First-principles data

Formula	Space group	Functional	Remark	Calculated onset above band gap [eV]	Onset of direct absorption at 10 per μm [eV]	Direct absorption at 589 nm [per μm]	Efficiency of an ideal solar cell 0.5 μm thick by direct absorption [%]
Cd2Rb2STe2	C2/m	r2SCAN+rVV10 shifted to the HSE06 gap	-	0.10	2.88	0.00	11.9
CuInS3Ti	P2_1/m	r2SCAN shifted to the HSE06 gap	-	0.12	1.36	36	15.1
NiO6PuSr	C2/c	r2SCAN+U shifted to the HSE06 gap	-	0.01	3.07	0.00	14.0
Bi2Na3SbSr3	P-62m	r2SCAN+rVV10 shifted to the HSE06 gap	-	0.15	2.12	9.7	29.0
Nb3SeI6Br	P3m1	r2SCAN+rVV10 shifted to the HSE06 gap	-	0.10	1.65	11	30.8
GaSe8Ti2V2	Imm2	r2SCAN shifted to the HSE06 gap	-	0.11	1.80	21	26.3
Ba2BiCdSb	Cmc2_1	r2SCAN shifted to the HSE06 gap with spin–orbit coupling	-	0.18	1.65	28	13.6
Bi2Na3Se6Tb	C2/m	r2SCAN+rVV10 shifted to the HSE06 gap	4f levels left out	0.48	2.97	0.00	5.7
rhombohedral tin telluride	-	r2SCAN+rVV10 shifted to the HSE06 gap	-	0.14	0.84	150	6.6
CsZnScTe3	Cmcm	r2SCAN+rVV10 shifted to the HSE06 gap	-	0.09	2.45	2.6	25.0
F2MnO8P2V	P-1	r2SCAN+U shifted to the HSE06 gap	-	0.05	2.88	0.00	10.6
BiTiNbO6	P-31c	r2SCAN shifted to the HSE06 gap with spin–orbit coupling	-	0.37	3.76	0.00	6.0